DFT results

crystal	space group	method	remark	highest-frequency Γ mode without LO–TO splitting [cm^-1]
rhombohedral Sr₃In₄O₉	R32, no. 155	SevenNet-l3i5 (machine-learned potential)	without LO-TO splitting	608